{"formula": "MnS2", "sg": "R-3m", "xc": "r²SCAN", "magnetic moment [μB per atom]": 1.00}